{"compound": "HfP2S6", "space_group": "R3", "method": "r²SCAN+rVV10", "valence-band separation Ev1 − Ev2 [eV]": 0.30}
{"compound": "Ti5RhSb2", "space_group": "I4/mcm", "system": "121Sb Mössbauer spectrum", "method": "r2SCAN", "Sb isomer shift relative to InSb [mm/s]": 2.12, "signed quadrupole coupling constant (QCC) of Sb [mm/s]": -6.06, "electric field gradient (EFG) Vzz at antimony nuclei [×10²¹ V/m²]": 13.8, "(Vxx − Vyy)/Vzz at the Sb site": 0.77}
{"compound": "PaRb2Sc2Se6", "space_group": "C2/m", "method": "r²SCAN+rVV10", "electric field gradient (EFG) Vzz at rubidium nuclei [×10²¹ V/m²]": -5.44, "(Vxx − Vyy)/Vzz at the Rb site": 0.06, "abs(CQ) for Rb [MHz]": 17.5, "highest Rb NQR frequency [MHz]": 8.78, "electric field gradient (EFG) Vzz at scandium nuclei [×10²¹ V/m²]": 0.176, "(Vxx − Vyy)/Vzz at the Sc site": 0.43}
{"compound": "CrFeMn2", "space_group": "P4/mmm", "method": "r2SCAN", "σ_abs/V for a small spherical nanoparticle in water at λ = 400–700 nm [μm²/μm³]": 8.8, "σ_abs/V for a small spherical nanoparticle in water at λ = 700–1350 nm [μm²/μm³]": 4.7}